MS-B86bl predicts that the (0001) surface of Pd3AuBi6Sb2 in R-3 (4.0 Å film) (remark: doubtful: the cells may differ in a second way, such as a distortion that only some of them made, so their differences needn't come from the stated change) has a density of states within about 0.2 eV of the Fermi energy of 0.445 states/eV per atom.
r2SCAN+rVV10 predicts that tantalum replacing niobium (site 2 of 2) in Nb2MoSe4Te2 in P3m1 (25% Ta-doped) has a density of states within about 0.4 eV of the Fermi energy of 0.633 states/eV per atom.
rev-vdW-DF2 predicts that Sc substituting for Mo in A15 Mo3Pt in Pm-3n (1 in 24) has a density of states within about 0.4 eV of the Fermi energy of 1.012 states/eV per atom.
r2SCAN+D3(BJ)-ATM gives SrCuGe (strontium copper germanide) in I41md a volume of 22.6 Å^3/atom.
HSE06 hybrid DFT gives the (101) surface plane of TiVAs (titanium vanadium arsenide) in P4/nmm (9.5 Å thick film) a density of states within about 0.2 eV of the Fermi energy of 0.499 states/eV per atom.
r2SCAN meta-GGA predicts that InAlSb2 (indium aluminum antimonide) in R3m has a lattice parameter along the a axis of 4.501 Å, a c lattice constant of 22.07 Å, a crystallographic density D_x of 4.957 g/cc, a mean NN distance of 2.715 Å and a minimum interatomic distance of 2.670 Å.
HSE06 hybrid DFT predicts that RbCuF3 (rubidium copper fluoride) in I4/mcm (remark: doubtful: it includes the strain energy of another functional's geometry) has a ΔE_f of -2.09 eV/atom.
DFT (PBEsol) gives Si4GeSn3 in Cm a calculated energy gap of 0.00 eV.
DFT (PBEsol) gives intermetallic TiV3 in Cmcm a volume of 13.8 Å^3/atom.
HSE06 hybrid DFT predicts that a (100)-oriented CdHg4S2Se3 surface in Imm2 (6.4 Å thick film) has a calculated energy gap of 1.63 eV.
HSE06 hybrid DFT gives a (100)-oriented intermetallic Zr2Sn surface in Pnma (8.9 Å thick film) (remark: doubtful: it includes the strain energy of another functional's geometry) a surface energy σ of 1.76 J m-2.
HSE06 hybrid DFT predicts that the (10-11) surface of ScCr6Ge6 in P6/mmm (11.5 Å film) has a calculated energy gap of 0.00 eV.